First-principles data

| Formula | Symmetry | Functional | Result | experiment |
|---|---|---|---|---|
| ZrO$_{2}$ (zirconia) | P4$_{2}$/nmc, no. 137 | PBE | elastic stiffness constant C$_{33}$ 208.0 GPa; elastic stiffness constant C$_{44}$ 11.52 GPa; polycrystalline Poisson's ratio ν (Hill average) 0.351; speed of sound (longitudinal, polycrystalline) 6.032 km/s; polycrystalline transverse sound velocity 2.890 km/s; θ$_{D}$^el 427.1 K | Poisson's ratio 0.31 (298 K, partially stabilised with 3 mol% Y2O3); ZrO2 (phase not stated): longitudinal speed of sound 7020 m/s, or 7.02 km/s (ceramic, sample density 5.70 g/cm3), transverse speed of sound 3660 m/s (ceramic, sample density 5.70 g/cm3) |
| K$_{3}$Sb (potassium antimonide) | P6$_{3}$/mmc, no. 194 | PBE | elastic stiffness constant C$_{33}$ 26.93 GPa; elastic stiffness constant C$_{44}$ 4.55 GPa; polycrystalline Poisson's ratio ν (Hill average) 0.277; speed of sound (longitudinal, polycrystalline) 3.002 km/s; polycrystalline transverse sound velocity 1.666 km/s; θ$_{D}$^el 156.3 K | - |
| SrGaGeH | P3m1, no. 156 | r2SCAN | elastic stiffness constant C$_{33}$ 71.57 GPa; elastic stiffness constant C$_{44}$ 40.56 GPa; polycrystalline Poisson's ratio ν (Hill average) 0.182; speed of sound (longitudinal, polycrystalline) 4.724 km/s; polycrystalline transverse sound velocity 2.945 km/s; θ$_{D}$^el 360.2 K | - |
| HgZnSSe | R3m, no. 160 | PBE | elastic stiffness constant C$_{33}$ 96.80 GPa; elastic stiffness constant C$_{44}$ 18.20 GPa | - |